Crystal & Space group & System & Theory & Result \\
\hline
ZrSiC2 & P6_3mc & -1% biaxial strain in the (0001) plane & PET-OMAD-S (machine-learned potential) & energy relative to the unstrained cell 2.343 meV/atom; mean in-plane stress, positive in tension -2.801 GPa \\
MgCdHgSe3 & P3m1 & +0.8% biaxial strain in the (11-20) plane & MACE-MPA-0 (machine-learned potential) & energy relative to the unstrained cell 0.783 meV/atom; mean in-plane stress, positive in tension 0.533 GPa \\
In3GaP4 & Cm & +1.5% biaxial strain in the (001) plane & PET-OMat-S (machine-learned potential) & energy relative to the unstrained cell 3.904 meV/atom; mean in-plane stress, positive in tension 1.631 GPa \\
Sn2Si3Ge5 & Imm2 & +1.5% uniaxial strain along [010] & r²SCAN & energy relative to the unstrained cell 2.034 meV/atom; uniaxial stress, positive in tension 1.884 GPa \\
Fe3Ni2 & P4/mmm & +1.2% biaxial strain in the (001) plane & PET-OMat-S (machine-learned potential) & energy relative to the unstrained cell 2.071 meV/atom; mean in-plane stress, positive in tension 2.351 GPa \\
Ga5As3Sb2 & Cm & -2.4% biaxial strain in the (001) plane & MACE-MPA-0 (machine-learned potential) & energy relative to the unstrained cell 8.330 meV/atom; mean in-plane stress, positive in tension -2.204 GPa \\
Al2In2BiAs2Sb & Pmm2 & -3% uniaxial strain along [010] & PBE & energy relative to the unstrained cell 5.279 meV/atom; uniaxial stress, positive in tension -1.980 GPa \\
MnFeTe2 & P-3m1 & +1% uniaxial strain along [0001] & CHGNet 0.3.0 (machine-learned potential) & energy relative to the unstrained cell 0.427 meV/atom; uniaxial stress, positive in tension 0.572 GPa \\